Simulation summary

Crystal & Symmetry & Method & ΔE$_f$ [eV per atom] \\
\hline
VSb2Se7 & C2/m & r2SCAN+rVV10 & -0.24 \\
Co$_2$IrSn & #156 & DFT (r2SCAN) & -0.08 \\